Q: What does DFT-PBE give for VTa3Si4 [Pmm2] (on the lattice of HfTa3Si4)?
A: The calculated band gap Eg is 0.00 eV.

Task: estimate the PW91 result for NaMoSO [R3m, #160] (remark: doubtful: it includes the strain energy of another functional's geometry).
Answer: ΔEf -1.21 eV per atom

Task: estimate the DFT-PBEsol result for IrPtNiAl3 [P4mm].
Answer: volume 13.2 Å³/atom

Task: estimate the GFN1-xTB (tight binding) result for W3ReS2Se6 [P3m1, #156] (remark: doubtful: it relaxed to a cell whose proportions differ from the given one's by over 8%).
Answer: volume 18.4 Å³/atom

Task: estimate the DFT-PBEsol result for magnesium nickel chromium oxide (MgNiCr4O8) [F-43m, #216] ((111)-plane biaxial strain: +1.2%) (remark: doubtful: a reported test of magnetic order or of stability may not show what is said of it).
Answer: magnetic moment 0.84 μ_B/atom

Task: estimate the MACE-MPA-0 (machine-learned potential) result for lanthanum aluminum tantalum oxide (LaAlTa2O8) [C2, #5].
Answer: Voigt–Reuss–Hill shear modulus 53.22 GPa, modulus of elasticity (Hill average) 133.7 GPa, Poisson's ratio (Voigt–Reuss–Hill average) 0.256, polycrystalline longitudinal sound velocity 4.923 km s⁻¹, polycrystalline transverse sound velocity 2.819 km s⁻¹ and Debye temperature ΘD from the average sound velocity 391.1 K

Q: What does DFT (LDA) give for an ultrathin sheet of niobium diselenide (NbSe2) (remark: without LO-TO splitting)?
A: The highest-frequency Γ mode without LO–TO splitting is 296 cm⁻¹.

Task: estimate the PET-MAD-S 1.6 (machine-learned potential) result for Sn [Fd-3m] (at 8 GPa).
Answer: Voigt–Reuss–Hill shear modulus 11.65 GPa, modulus of elasticity (Hill average) 33.28 GPa, single-crystal elastic constant C11 84.96 GPa, single-crystal elastic constant C12 73.10 GPa and single-crystal elastic constant C44 18.27 GPa
In the lab, Sn (I41/amd) at ambient pressure shows a Young's modulus of 49.9 GPa (cast). In the lab, Sn (cubic, Fd-3m) at ambient pressure shows a C11 of 69 GPa (single crystal). In the lab, Sn (diamond, Fd-3m) at ambient pressure shows a C12 of 29 GPa. In the lab, Sn (gray tin, Fd-3m) at ambient pressure shows a C44 of 36.2 GPa. In the lab, Sn (tetragonal, I41/amd) at ambient pressure shows a shear modulus of 18.4 GPa.